Computed values

r2SCAN+D3(BJ) predicts that Sn2Cd2AsP3 in C2 (remark: doubtful: it includes the strain energy of another functional's geometry) has an energy of mixing from CdSnP2 and CdSnAs2 in the I-42d structure of 2.159 meV/atom.